transition-state theory on HSE06-D3(BJ)//r2SCAN+rVV10 with a ωB97M-V cluster correction gives the etch step (*N)2SiF2 + HCl(g) → (*N)SiClF2 + *NH (HCl breaking the Si-N back bond; once the site has reacted with 1 HF) on β-Si<sub>3</sub>N<sub>4</sub>(10-10) with a mixed termination of 4.5 NH<sub>2</sub> nm⁻² and 4.5 NH nm⁻² (computational cell spanning 1.32 nm² in the surface plane) (remark: r2SCAN+rVV10 missed its lab check on barriers; a higher saddle may lie on the way; a proton is already shared or passed in the adsorbed state; the saddle covers only a later part of the step) a log10 of the rate constant in s⁻¹ for reaction from the adsorbed state at 25 °C of -28.1, a log10 of the rate constant in s⁻¹ for reaction from the adsorbed state at 250 °C of -10.7 and a log10 of the rate constant in s⁻¹ for reaction from the adsorbed state at 600 °C of -1.5. transition-state theory on HSE06-D3(BJ)//r2SCAN+rVV10 gives the reaction O-Sn(tBu)(NMe2)2* + H2O → O-Sn(tBu)(NMe2)(OH)* + HNMe2 (co-reactant's ligand exchange; following O-H* + Sn(tBu)(NMe2)3 → O-Sn(tBu)(NMe2)2* + HNMe2; the grafted Sn is bonded to one O of the surface) on (101) surface of α-cristobalite SiO<sub>2</sub> with 4.9 Q³ silanols per nm² (calculated in a cell of 1.63 square nanometers) (remark: r2SCAN+rVV10 missed its lab check on barriers; the products lie above the transition state) a log10 of the rate constant (s⁻¹) for reaction from the adsorbed state at 400 °C of 9.2. transition-state theory on HSE06-D3(BJ)//r2SCAN+rVV10 predicts that the reaction O-H* + Ti(C5Me5)(OMe)3 → O-Ti(C5Me5)(OMe)2* + MeOH (first ligand exchange) on hydroxylated Al<sub>2</sub>O<sub>3</sub>(0001) of the α phase, with 15.3 bridging OH groups per nm² (calculated in a cell of 1.37 square nanometers) (remark: r2SCAN+rVV10 missed its lab check on barriers) has a log10 of the rate constant (s⁻¹) for reaction from the adsorbed state at 100 °C of -3.8, a log10 of the rate constant (s⁻¹) for reaction from the adsorbed state at 200 °C of -0.3, a log10 of the rate constant (s⁻¹) for reaction from the adsorbed state at 300 °C of 1.9 and a log10 of the rate constant (s⁻¹) for reaction from the adsorbed state at 400 °C of 3.5. transition-state theory on HSE06-D3(BJ)//r2SCAN+rVV10 with a CCSD(T) cluster correction predicts that the reaction Si-H* + AlMeCl2 → Si-AlCl2* + CH4 (ligand exchange on a hydrogen-ended surface) on Si(100)-(2×1):H (one H per dimer atom) (calculated in a cell of 1.18 square nanometers) (remark: not checked against measurements) has a log10 of the rate constant (s⁻¹) for reaction from the adsorbed state at 300 °C of -1.6 and a log10 of the rate constant (s⁻¹) for reaction from the adsorbed state at 400 °C of 0.5.